[r2SCAN] IrPdSi2 (space group Pmc21): N(E) within ~0.2 eV of EF = 0.194 states/eV per atom
[HSE12s+SOC] Au7Rh (space group Fm-3m): N(E) within ~0.2 eV of EF = 0.447 states/eV per atom
[r2SCAN] ScIrGa2 (space group Cmcm), -3% [010] uniaxial strain: N(E) within ~0.2 eV of EF = 0.518 states/eV per atom, strain energy = 6.986 meV atom⁻¹, σ (uniaxial, tension positive) = -4.268 GPa
[optB88-vdW] KIn4 (space group I4/mmm): N(E) within ~0.2 eV of EF = 0.324 states/eV per atom
[WC] Sc2ZrZn6 (space group P6/mmm): N(E) within ~0.2 eV of EF = 0.768 states/eV per atom
[HISS] ZrTiGe2Sb2 (space group P4mm): N(E) within ~0.2 eV of EF = 0.302 states/eV per atom
[r2SCAN+rVV10] TiPd4 (space group I4/m), lattice parameters set to CrPd4 values: N(E) within ~0.2 eV of EF = 0.964 states/eV per atom
[r2SCAN] WMoAl2 (space group Pmmm): N(E) within ~0.2 eV of EF = 0.574 states/eV per atom